Q: What does r2SCAN meta-GGA give for silicon on the aluminum site (5-fold site) in LaAgAl3 [I4mm, no. 107] (1 in every 27 substituted)?
A: The a-axis lattice constant is 4.355 Å, the lattice parameter c is 11.06 Å, the average distance from the dopant site to its 5 nearest neighbors is 2.619 Å and the atomic volume change ΔΩ/Ω_0 is -0.522 %.

Task: estimate the DFT (PBE) result for Pd2Pt4Ge3 [Amm2, no. 38].
Answer: a-axis lattice constant 3.659 Å, unit-cell edge length b 11.51 Å, lattice parameter c 6.709 Å, density ρ 14.23 g/cc, average nearest-neighbor distance ⟨d_NN⟩ 2.529 Å and shortest interatomic distance d_min 2.464 Å

Task: estimate the DFT (PBEsol) result for gallium on the zinc site (site 2 of 2) in MgZnO2 [P3m1, no. 156] (12.5% Ga-doped).
Answer: a-axis lattice constant 3.269 Å, lattice parameter c 10.34 Å, average distance from the dopant site to its 4 nearest neighbors 1.903 Å and atomic volume change ΔΩ/Ω_0 0.790 %

Q: What does DFT (PBEsol) give for L12 AuCu3 [Pm-3m, no. 221]?
A: The a-axis lattice constant is 3.712 Å, the density ρ is 12.59 g/cc, the average nearest-neighbor distance ⟨d_NN⟩ is 2.625 Å and the shortest interatomic distance d_min is 2.625 Å.
In the lab, AuCu3 (Pm-3m) shows a = 3.748 Å (Cu3Au I, 291 K, X-ray diffraction).

Task: estimate the DFT (PBEsol) result for H substituting for O (next to 2 Ta) in Ba2TaSnO6 [P4/mmm] (16.7% H).
Answer: a-axis lattice constant 4.197 Å, lattice parameter c 8.319 Å, average distance from the dopant site to its 2 nearest neighbors 2.124 Å and atomic volume change ΔΩ/Ω_0 1.411 %

Q: What does r2SCAN meta-GGA give for GaAl2PAs2 [Cm, no. 8]?
A: The a-axis lattice constant is 13.14 Å, the unit-cell edge length b is 3.967 Å and the lattice parameter c is 5.601 Å.

Task: estimate the rev-vdW-DF2 result for ZrSnSSe3 [P3m1, no. 156] (at a (0001) biaxial strain of +2.4%).
Answer: a-axis lattice constant 3.873 Å and lattice parameter c 11.98 Å

Q: What does DFT (PBEsol) give for GaAl4As5 [Imm2]?
A: The a-axis lattice constant is 4.023 Å, the unit-cell edge length b is 20.10 Å and the lattice parameter c is 5.683 Å.

Q: What does DFT (PBE) give for indium on the aluminum site in Sc4AlN5 [R-3m, no. 166] (1 in every 4 substituted)?
A: The a-axis lattice constant is 3.168 Å, the lattice parameter c is 38.52 Å, the average distance from the dopant site to its 6 nearest neighbors is 2.264 Å and the atomic volume change ΔΩ/Ω_0 is 2.196 %.

Task: estimate the DFT (PBEsol) result for TiMoAlC [P-3m1, no. 164].
Answer: a-axis lattice constant 3.021 Å, lattice parameter c 13.45 Å, density ρ 5.714 g/cc, average nearest-neighbor distance ⟨d_NN⟩ 2.261 Å and shortest interatomic distance d_min 2.087 Å

Task: estimate the DFT (PBE) result for copper on the zinc site (site 1 of 5) in MgZn5O6 [P3m1, no. 156] (1 in every 15 substituted).
Answer: a-axis lattice constant 3.290 Å, lattice parameter c 15.81 Å, average distance from the dopant site to its 4 nearest neighbors 2.012 Å and atomic volume change ΔΩ/Ω_0 -0.139 %

Task: estimate the DFT (PBEsol) result for GeSi6C [Pm, no. 6].
Answer: a-axis lattice constant 6.064 Å, unit-cell edge length b 3.627 Å and lattice parameter c 6.395 Å